Calculations on Al3Cu2PtRh2 (space group Cmm2) with LDA yield a volume of 13.1 Å³/atom.